Computed values

TiTaGe₂Si₂ (space group C2, monoclinic) by GGA-PBE => ΔHf -0.39 eV per atom
ZnSnO₃ (zinc metastannate) (space group R32, rhombohedral), -2.4% isotropic strain within the (0001) plane by rigid-ion Morse (force field) => cell volume per atom 10.8 A^3/atom
ordered PbS₀.₅Se₀.₅ (space group P-4m2, tetragonal) by TPSS (remark: doubtful) => hole effective mass (harmonic mean over directions) 0.630 mₑ
2H-Si₀.₅Ge₀.₅ by MACE-MPA-0 (machine-learned potential) => polycrystalline shear modulus in the Voigt-Reuss-Hill approximation 46.44 GPa, modulus of elasticity (Hill average) 116.0 GPa, relative total energy (Pmm2 phase taken as zero) 8.02 meV/atom
Pb3STe2 (space group I4/mmm) by LDA (VWN) => theoretical bandgap energy 0.17 eV
BaY2Zr (space group P-6m2) by PET-MAD-S 1.6 (machine-learned potential) => cell volume per atom 34.0 A^3/atom
Sr₂TiMnO₆ (space group P4/mmm, tetragonal), uniaxially strained by +2.4% along [110] by GGA-PBE (remark: not the ground state) => largest on-site spin moment 2.579 Bohr magnetons
Na₂MnSiO₄ (sodium manganese silicate) (space group Pmn2₁, orthorhombic) by PBE+U => cell length a 6.442 angstrom, b lattice parameter 6.161 angstrom, c lattice constant 5.449 angstrom